{"compound": "niobium tin antimonide Nb12Sn3Sb", "space_group": "Pmmm", "method": "DFT (r2SCAN)", "states at the Fermi level [per eV per atom]": 1.43}
{"compound": "rubidium cobalt hydride RbCoH3", "space_group": "P63/mmc", "method": "DFT (r2SCAN)", "nearest neighbours (Co–H) [Å]": 1.68, "nearest neighbours (Rb–H) [Å]": 2.97}
{"compound": "half-Heusler TiNiSn", "space_group": "F-43m", "method": "DFT (r2SCAN)", "electron density of states mass [m_e]": 2.1, "effective density of conduction states at 300 K [per cm³]": 7.8e+19, "distance to the next conduction band [eV]": 0.68, "hole mass [m_e]": 1.3, "hole density of states mass [m_e]": 4.5, "effective density of valence states at 300 K [per cm³]": 2.4e+20}
{"compound": "intermetallic BaCu2Sn2", "space_group": "P4/nmm", "method": "DFT (r2SCAN)", "states at Fermi level with spin-orbit coupling [per eV per atom]": 0.43}
{"compound": "intermetallic Ni5CuGa4", "space_group": "P4/mmm", "method": "DFT (r2SCAN)", "electrons per atom (filled shells, Ni 3d)": 8.9, "band centre from the Fermi level (filled shells, Ni 3d) [eV]": -2.09, "electrons per atom (filled shells, Cu 3d)": 9.7, "band centre from the Fermi level (filled shells, Cu 3d) [eV]": -2.99, "electrons per atom (filled shells, Ga 4s)": 1.1, "band centre from the Fermi level (filled shells, Ga 4s) [eV]": -7.86}
{"compound": "rubidium potassium thallium fluoride Rb2KTl3F6", "space_group": "C2/m", "method": "DFT (r2SCAN)", "electrons per atom (filled shells, Rb 4p)": 5.9, "band centre from the valence band top (filled shells, Rb 4p) [eV]": -8.67, "electrons per atom (filled shells, K 3p)": 6.0, "band centre from the valence band top (filled shells, K 3p) [eV]": -11.21, "electrons per atom (filled shells, Tl 6s)": 1.8, "band centre from the valence band top (filled shells, Tl 6s) [eV]": -2.55}
{"compound": "intermetallic PtIn3Ga", "space_group": "C2/m", "method": "DFT (r2SCAN)", "width of hyperbolic range [eV]": 0.00, "mean interband ε2 from 800 to 2500 nm": 60}
{"compound": "YCmCl6", "space_group": "C2", "method": "r²SCAN+rVV10", "hole mass (at 11° from the normal to the ab plane) [m_e]": 1.3, "hole mass (along b) [m_e]": 4.3, "hole mass (at 11° from a) [m_e]": 5.1}
{"compound": "cesium calcium copper chloride CsCa3Cu4Cl12", "space_group": "R32", "method": "r²SCAN+U+rVV10", "resistivity times mean free path along worst axis [×10⁻¹⁶ Ω m²]": 675, "spin polarisation of current [%]": -100}
{"compound": "ordered Hf0.5Ti0.5As", "space_group": "P-6m2", "method": "DFT (r2SCAN)", "band centre from the Fermi level (filled shells, As 4p) [eV]": -3.97}
{"compound": "KAsO3 (potassium metaarsenate)", "space_group": "P-1", "method": "DFT (r2SCAN)", "gap slope with pressure [meV/GPa]": 24.7, "calculated gap slope with log volume [eV]": -0.56, "calculated least direct gap slope with log volume [eV]": -0.56, "hydrostatic bulk modulus [GPa]": 22.6}
{"compound": "sodium strontium neptunium oxide Na2Sr2NpO6", "space_group": "C2/m", "method": "r²SCAN+U", "magnetisation [T]": 0.062}